Computed values

Crystal	Space group	Theory	Remark	Result	measured
La4YAu5	P4/mmm, no. 123	r2SCAN	-	cell volume per atom 26.0 Å³ per atom	-
LaNiZr2N4	Cmcm	r2SCAN	-	D(EF) 0.25 per eV per atom	-
ordered Ta0.4375Nb0.5625	Pm-3m, no. 221	r2SCAN	-	λ_dip (reflectance) 580 nm; reflectivity at the dip 44 %	-
K2ZnPu3O12	P-1	r2SCAN	-	E_above_hull 89 meV/atom; cohesive energy Ec 4.92 eV atom⁻¹; volumetric mass density 5.70 g cm⁻³; formation energy per atom including spin-orbit coupling -2.393 eV atom⁻¹	-
InAl2CrS6	C2/c	HSE06	-	calculated electronic band gap 2.10 eV	-
NaCr2AmO8	I-4m2	r2SCAN shifted to the HSE06 gap	-	refractive index extrapolated to infinite wavelength 2.16; electronic contribution to the dielectric constant 4.67; 589 nm refractive index 2.32; long-wavelength Δn 0.124; optical anisotropy Δn (589 nm) 0.139; direct-transition absorption onset at α = 1 × 10⁴ cm⁻¹ 2.28 eV	-
V3O4F2	C2/m, no. 12	HSE06	-	calculated electronic band gap 1.86 eV	-
Y4Cu2In5	P2/m	r2SCAN	-	cell volume per atom 23.9 Å³ per atom	-
Sr2AgAu4Si3	P-4m2, no. 115	r2SCAN	-	D(EF) 0.32 per eV per atom	-
Zr2FeCo	Fm-3m, no. 225	r2SCAN	-	mean atoms-in-molecules (AIM) charge on Zr 1.31 e; mean atoms-in-molecules (AIM) charge on Fe -1.31 e; mean atoms-in-molecules (AIM) charge on Co -1.30 e	-
Ba3Mn2S7	I4/mmm, no. 139	r2SCAN	-	mean atoms-in-molecules (AIM) charge on Ba 1.50 e; mean atoms-in-molecules (AIM) charge on Mn 1.33 e; mean atoms-in-molecules (AIM) charge on S -1.02 e	-
Tl2TiW3O12	C2, no. 5	r2SCAN	-	nearest-neighbour bond length d(W–O) 1.78 Å; nearest-neighbour bond length d(Ti–O) 1.92 Å; nearest-neighbour bond length d(Tl–O) 2.62 Å	-
C10H10Cl5FeN2	Ama2	r2SCAN+rVV10 shifted to the HSE06 gap	-	direct-transition absorption onset at α = 1 × 10⁴ cm⁻¹ 2.99 eV; calculated absorption onset relative to the band gap 0.04 eV; direct-transition absorption onset at α = 10 × 10⁴ cm⁻¹ 3.64 eV; α at 589 nm (direct transitions only) 0.00 per μm; maximum theoretical PV efficiency for a 0.5-micrometer-thick absorber (direct absorption only) 3.6 %	-
Mg3MoO6	R3	r2SCAN with spin–orbit coupling	-	spin splitting ΔEVB 25 meV; spin splitting of the conduction band 5 meV; conduction-band spin-splitting constant α 0.09 eV Å	-
KEuSiS4	P21/m, no. 11	r2SCAN	elastically unstable	volumetric mass density 3.26 g cm⁻³	KEuSiS4 (monoclinic): density 3.345 g/cm³ (170 K, calculated from X-ray cell, X-ray diffraction)
K3TiF8	Cmcm, no. 63	r2SCAN	-	valence band effective density of states Nv at 300 K 7.1e+20 per cm³; VB1–VB2 splitting in the spin channel of the VBM 0.06 eV; energy offset to the valence-band maximum of the other spin channel 0.46 eV	-